Calculated properties

SCAN predicts that SiGe (space group P3m1) has a calculated band gap E_g of 0.6 eV. As measured, Si0.5Ge0.5 (alloy, amorphous) has an optical gap of 1.45 eV (film, hydrogenated a-Si,Ge:H, about 50 at.% Ge, glow discharge, Tauc plot).
HSE06@PBE predicts that ZnCaSeTe (space group R3m) has a calculated band gap E_g of 1.4 eV.
optB86b-vdW predicts that monoclinic NbTe2 (space group C2/m) (+1.6% biaxial strain in the (001) plane) has a calculated band gap E_g of 0.0 eV. As measured, unstrained NbTe2 (C2/m) has a band gap of 0 eV (a metal, no gap).
HSE06@PBE predicts that the sodium yttrium silver bromide Na2YAgBr6 (space group Fm-3m) has a calculated band gap E_g of 3.7 eV.
hybrid DFT (HSE06) predicts that LaYH6O6 (space group P-6) has a calculated band gap E_g of 5.6 eV.
WC gives body-centered cubic La a calculated band gap E_g of 0.0 eV. Experimentally, it has a band gap of 0 eV (γ, metallic, no gap).
hybrid DFT (HSE06) gives the yttrium indium nitride Y3InN4 (space group C2/m) (C2/m-type order, 46% pairs of dissimilar atoms) a calculated band gap E_g of 1.8 eV.
SCAN predicts that InAlAsP (space group Pmm2) has a calculated band gap E_g of 1.3 eV.
DFT-LDA gives intermetallic AgCu2In (space group R-3m) (under 4.5 GPa) a calculated band gap E_g of 0.0 eV.
HSE06@PBE gives the strontium lead tin oxide Sr2PbSnO6 (space group C2/m) a calculated band gap E_g of 1.8 eV.
DFT (PBEsol) gives Cs3LiBrICl2 (space group P4/mmm) a calculated band gap E_g of 3.4 eV.
PBE0 predicts that 6H-SiC has a calculated band gap E_g of 3.7 eV. As measured, it has a band gap of 2.86 eV (6H, 298 K, indirect).